Calculations on LiTlPbO4 [Imma] with r2SCAN yield a Vzz(Pb) of 11.3 ×10²¹ V/m² and a Pb quadrupolar asymmetry parameter ηQ of 0.86.